First-principles data

1. TaW [Cmmm], interstitial F: r2SCAN Eb of one added F atom -0.50 eV, change in cell volume induced by one extra fluorine atom 11.2 Å³, M_tot(host cell + one F atom) − M_tot(host cell) 0.00 μ_B
2. Hf3GeN [Cmcm], interstitial F: r2SCAN Eb of one added F atom 2.96 eV, change in cell volume induced by one extra fluorine atom 7.5 Å³, M_tot(host cell + one F atom) − M_tot(host cell) 0.00 μ_B
3. intermetallic MnFe₆Co [R3̄m], Fᵢ center: r2SCAN (remark: with a doubt in its output) Eb of one added F atom 0.36 eV
4. titanium gallium nitride (Ti₃Ga₂N) [P4₁32], Fᵢ center: r2SCAN Eb of one added F atom 1.46 eV, change in cell volume induced by one extra fluorine atom 11.2 Å³, M_tot(host cell + one F atom) − M_tot(host cell) 0.00 μ_B
5. Hf3GaC [Cmcm], interstitial F: r2SCAN Eb of one added F atom 3.41 eV, change in cell volume induced by one extra fluorine atom 6.7 Å³, M_tot(host cell + one F atom) − M_tot(host cell) 0.00 μ_B
6. tantalum aluminum nitride (Ta₃Al₂N) [P4₁32], Fᵢ center: r2SCAN Eb of one added F atom 0.85 eV, change in cell volume induced by one extra fluorine atom 9.2 Å³, M_tot(host cell + one F atom) − M_tot(host cell) 0.00 μ_B
7. monoclinic Co4Al13 [C2/m], interstitial F: r2SCAN Eb of one added F atom 2.73 eV, change in cell volume induced by one extra fluorine atom 7.9 Å³, M_tot(host cell + one F atom) − M_tot(host cell) 0.00 μ_B
8. Hf3ZrN2 [C2/m], interstitial F: r2SCAN Eb of one added F atom 3.71 eV, change in cell volume induced by one extra fluorine atom 6.7 Å³, M_tot(host cell + one F atom) − M_tot(host cell) 0.00 μ_B
9. hafnium nitride (Hf₅N₂) [C2/c], Fᵢ center: r2SCAN Eb of one added F atom 3.46 eV, change in cell volume induced by one extra fluorine atom 3.2 Å³, M_tot(host cell + one F atom) − M_tot(host cell) 0.00 μ_B
10. intermetallic YMg₄Pd [Pmma], Fᵢ center: MS2 Eb of one added F atom 4.43 eV, change in cell volume induced by one extra fluorine atom 6.6 Å³, M_tot(host cell + one F atom) − M_tot(host cell) 0.00 μ_B
11. intermetallic Fe₂Co₃ [I4/mmm], Fᵢ center: r2SCAN (remark: with a doubt in its output) Eb of one added F atom -1.07 eV
12. titanium vanadium carbide (Ti₅VC₆) [C2/m], Fᵢ center: r2SCAN (remark: with one C atom pushed out of its site, with the framework broken) Eb of one added F atom 0.96 eV
13. ordered W₀.₈₇₅Mo₀.₁₂₅ [Im3̄m], Fᵢ center: r2SCAN Eb of one added F atom -2.51 eV, change in cell volume induced by one extra fluorine atom 11.2 Å³, M_tot(host cell + one F atom) − M_tot(host cell) 0.00 μ_B
14. intermetallic TaRh₄Zn₃ [P4/mmm], Fᵢ center: r2SCAN Eb of one added F atom -1.05 eV, change in cell volume induced by one extra fluorine atom 15.1 Å³, M_tot(host cell + one F atom) − M_tot(host cell) 0.00 μ_B
15. yttrium germanide (YGe₆₄) [P4̄3m], Fᵢ center: r2SCAN Eb of one added F atom 3.52 eV, change in cell volume induced by one extra fluorine atom 6.2 Å³, M_tot(host cell + one F atom) − M_tot(host cell) 0.00 μ_B
16. vanadium carbide (V₄C) [I4₁/amd], Fᵢ center: r2SCAN Eb of one added F atom 1.67 eV, change in cell volume induced by one extra fluorine atom 5.3 Å³, M_tot(host cell + one F atom) − M_tot(host cell) 0.00 μ_B